According to harmonic transition-state theory on r²SCAN+rVV10//rev-vdW-DF2, AlHF2(a) → AlF2(a) + H(a) on NiAl(110)-Al/Ni (remark: the same calculation in rev-vdW-DF2 missed its lab check on barriers) has a log10(k_1/s⁻¹), forward step, T = 200 °C of 13.0, a log10(k_1/s⁻¹), forward step, T = 300 °C of 13.1, a log10(k_1/s⁻¹), forward step, T = 400 °C of 13.1, a log10 of the reverse rate coefficient in s⁻¹ per surface site at 300 °C, for unit coverages of the reacting species of 11.5 and a log10 of the reactive sticking coefficient at 300 °C of 0.0.
According to harmonic transition-state theory on r²SCAN+rVV10//rev-vdW-DF2, CH3CCHC(CH2)O* → CH3CCHCCH2* + O* on the Si-terminated NiSi2(111) surface (remark: the same calculation in rev-vdW-DF2 missed its lab check on barriers; the barrier may be too low, as DFT didn't follow the whole path) has a log10(k_1/s⁻¹), forward step, T = 200 °C of 3.1, a log10(k_1/s⁻¹), forward step, T = 300 °C of 4.9, a log10(k_1/s⁻¹), forward step, T = 400 °C of 6.2 and a log10 of the reverse rate coefficient in s⁻¹ per surface site at 300 °C, for unit coverages of the reacting species of 6.1.
At the harmonic transition-state theory on rev-vdW-DF2 level, the reaction TaH3(cyclo[CCHCHCHCH])(Cp)* → TaH3(Cp)* + cyclo[CCHCHCHCH]* on Si-terminated TaSi2(10-12) (remark: this method missed its lab check on barriers; the barrier may be too low, as DFT didn't follow the whole path) shows a log10(k_1/s⁻¹), forward step, T = 200 °C of 6.5, a log10(k_1/s⁻¹), forward step, T = 300 °C of 7.7 and a log10(k_1/s⁻¹), forward step, T = 400 °C of 8.5.
According to harmonic transition-state theory on RPBE//rev-vdW-DF2, the ALD surface step Co(CH3N(CH3)CH2CHN(CH3)CH3)* → Co* + CH3N(CH3)CH2CHN(CH3)CH3* on the Al/Co-terminated CoAl(110) slab has a log10(k_1/s⁻¹), forward step, T = 200 °C of -5.1, a log10(k_1/s⁻¹), forward step, T = 300 °C of -2.1 and a log10(k_1/s⁻¹), forward step, T = 400 °C of -0.1.
At the harmonic transition-state theory on rev-vdW-DF2 level, AlH(CH3)2Cl* → Al(CH3)2Cl* + H* on the Al-terminated Al3Ta(110) surface (remark: this method missed its lab check on barriers) shows a log10(k_1/s⁻¹), forward step, T = 200 °C of 4.2, a log10(k_1/s⁻¹), forward step, T = 300 °C of 5.5, a log10(k_1/s⁻¹), forward step, T = 400 °C of 6.5 and a log10 of the reverse rate coefficient in s⁻¹ per surface site at 300 °C, for unit coverages of the reacting species of 6.6.
According to harmonic transition-state theory on r²SCAN+rVV10//rev-vdW-DF2, the reaction MoCp(CO)3* → Mo(CO)3* + (Cp)* on Mo(110) (remark: the same calculation in rev-vdW-DF2 missed its lab check on barriers; DFT didn't follow the whole path) has a log10(k_1/s⁻¹), forward step, T = 200 °C of -15.0, a log10(k_1/s⁻¹), forward step, T = 300 °C of -10.1, a log10(k_1/s⁻¹), forward step, T = 400 °C of -6.6 and a log10 of the reverse rate coefficient in s⁻¹ per surface site at 300 °C, for unit coverages of the reacting species of -9.0.
According to harmonic transition-state theory on rev-vdW-DF2, MoO(NH2)Cl3* → MoO(NH2)Cl2* + Cl* on the Mo/N-terminated β-Mo2N(001) surface (remark: this method missed its lab check on barriers) has a log10(k_1/s⁻¹), forward step, T = 200 °C of 11.1, a log10(k_1/s⁻¹), forward step, T = 300 °C of 11.5, a log10(k_1/s⁻¹), forward step, T = 400 °C of 11.7 and a log10 of the reverse rate coefficient in s⁻¹ per surface site at 300 °C, for unit coverages of the reacting species of 3.8.
According to harmonic transition-state theory on RPBE//rev-vdW-DF2, the reaction Al(C2H5)3Cl* + ScCp2* → Sc(C2H5)Cp2* + Al(C2H5)2Cl* on Al/Sc-terminated Al3Sc(111) (remark: close to its periodic image, so may depend on the cell's size; only an estimate, as no saddle converged) has a base-10 logarithm of the per-site forward rate constant in s⁻¹ at 200 °C and unit coverages of -1.4, a base-10 logarithm of the per-site forward rate constant in s⁻¹ at 300 °C and unit coverages of 0.6, a base-10 logarithm of the per-site forward rate constant in s⁻¹ at 400 °C and unit coverages of 2.0 and a log10 of the reverse rate coefficient in s⁻¹ per surface site at 300 °C, for unit coverages of the reacting species of 1.6.
At the harmonic transition-state theory on rev-vdW-DF2 level, the reaction of adsorbed H2 with adsorbed O to give adsorbed OH and adsorbed H on the Si-terminated (112) surface of tetragonal WSi2 (remark: this method missed its lab check on barriers; the surface itself rearranges) shows a base-10 logarithm of the per-site forward rate constant in s⁻¹ at 200 °C and unit coverages of 2.0, a base-10 logarithm of the per-site forward rate constant in s⁻¹ at 300 °C and unit coverages of 3.2, a base-10 logarithm of the per-site forward rate constant in s⁻¹ at 400 °C and unit coverages of 4.1 and a log10 of the reverse rate coefficient in s⁻¹ per surface site at 300 °C, for unit coverages of the reacting species of -1.3.
According to harmonic transition-state theory on rev-vdW-DF2, SiCl2SiCl3* → SiCl3* + SiCl2* on the Si-terminated ZrSi2(021) surface (c < a < b) (remark: this method missed its lab check on barriers) has a log10(k_1/s⁻¹), forward step, T = 200 °C of 5.1, a log10(k_1/s⁻¹), forward step, T = 300 °C of 6.4, a log10(k_1/s⁻¹), forward step, T = 400 °C of 7.4 and a log10 of the reverse rate coefficient in s⁻¹ per surface site at 300 °C, for unit coverages of the reacting species of -0.7.
According to harmonic transition-state theory on RPBE//rev-vdW-DF2, the bimolecular surface step from Al(CH3CH(CH2)CH3)3* + TiF4* to Al(CH3CH(CH2)CH3)3F* + TiF3* on Al3Ti(110) terminated by Al atoms (remark: the saddle is only one stage's, and another may be higher; DFT didn't follow the whole path) has a base-10 logarithm of the per-site forward rate constant in s⁻¹ at 200 °C and unit coverages of 1.2, a base-10 logarithm of the per-site forward rate constant in s⁻¹ at 300 °C and unit coverages of 3.3, a base-10 logarithm of the per-site forward rate constant in s⁻¹ at 400 °C and unit coverages of 4.8 and a log10 of the reverse rate coefficient in s⁻¹ per surface site at 300 °C, for unit coverages of the reacting species of 3.0.
According to harmonic transition-state theory on r²SCAN+rVV10//rev-vdW-DF2, the dissociation of CHC* into C2* and H* on N-terminated ε-TaN(10-11) (remark: the same calculation in rev-vdW-DF2 missed its lab check on barriers) has a log10(k_1/s⁻¹), forward step, T = 200 °C of 4.2, a log10(k_1/s⁻¹), forward step, T = 300 °C of 5.8, a log10(k_1/s⁻¹), forward step, T = 400 °C of 6.9 and a log10 of the reverse rate coefficient in s⁻¹ per surface site at 300 °C, for unit coverages of the reacting species of 1.2.
According to harmonic transition-state theory on optB88-vdW//rev-vdW-DF2, the step Ti(c-CCHCHCHCHCH)(C6H6)(ad) → Ti(C6H6)(ad) + c-CCHCHCHCHCH(ad) at the N/Ti-terminated (100) face of TiN (remark: the same calculation in rev-vdW-DF2 missed its lab check on barriers) has a log10(k_1/s⁻¹), forward step, T = 200 °C of -1.0, a log10(k_1/s⁻¹), forward step, T = 300 °C of 1.5, a log10(k_1/s⁻¹), forward step, T = 400 °C of 3.2 and a log10 of the reverse rate coefficient in s⁻¹ per surface site at 300 °C, for unit coverages of the reacting species of 11.5.
According to harmonic transition-state theory on optB88-vdW//rev-vdW-DF2, the reaction HCO* → CO* + H* on Ni/Si-terminated NiSi(111) (remark: the same calculation in rev-vdW-DF2 missed its lab check on barriers; a much lower path may exist) has a log10(k_1/s⁻¹), forward step, T = 200 °C of -0.2, a log10(k_1/s⁻¹), forward step, T = 300 °C of 2.4, a log10(k_1/s⁻¹), forward step, T = 400 °C of 4.2 and a log10 of the reverse rate coefficient in s⁻¹ per surface site at 300 °C, for unit coverages of the reacting species of 4.6.
At the harmonic transition-state theory on optB88-vdW//rev-vdW-DF2 level, C2H5 dissociation into CH3 and CH2 on the Ni-terminated (100) surface of δ-Ni2Si (lattice axes b < a < c) (remark: the same calculation in rev-vdW-DF2 missed its lab check on barriers) shows a log10(k_1/s⁻¹), forward step, T = 200 °C of 2.8, a log10(k_1/s⁻¹), forward step, T = 300 °C of 4.7, a log10(k_1/s⁻¹), forward step, T = 400 °C of 6.0 and a log10 of the reverse rate coefficient in s⁻¹ per surface site at 300 °C, for unit coverages of the reacting species of 7.9.
According to harmonic transition-state theory on rev-vdW-DF2, the reaction Ru(dmbd)(CO)2* → Ru(dmbd)(CO)* + CO* on Ru(10-15) (dmbd: 2,3-dimethylbutadiene) (remark: this method missed its lab check on barriers; a bond is so stretched that an adsorbate may be little more than its pieces; the barrier may be far too high, as the path may not begin at the reactant's lowest pose; the path may not begin at the reactant's pose) has a log10(k_1/s⁻¹), forward step, T = 200 °C of 7.0, a log10(k_1/s⁻¹), forward step, T = 300 °C of 7.9 and a log10(k_1/s⁻¹), forward step, T = 400 °C of 8.6.